When an atomic P adsorbate on the (0001)-oriented surface of elemental ruthenium (P6₃/mmc) (non-reconstructed (011̄9) stepped surface, terraces of average width 10.5 Å bounded alternately by A and B steps, for the densely packed B step with triangular microfacets, P line density 1/(8.1 Å) along the step) is calculated with r²SCAN+rVV10 on rescaled PBEsol geometries (remark: this method missed its lab check), the E_terrace − E_step (total energies at the most stable site of each kind, positive if the step is preferred) is 0.37 eV, the change in step energy per unit length on moving P from the terrace to the step is -46 meV/Å, the dilute-limit Boltzmann estimate of log10(best step site occupancy/best terrace site occupancy) at 25 °C is 6.2, the dilute-limit Boltzmann estimate of log10(best step site occupancy/best terrace site occupancy) at 200 °C is 3.9 and the dilute-limit Boltzmann estimate of log10(best step site occupancy/best terrace site occupancy) at 400 °C is 2.8.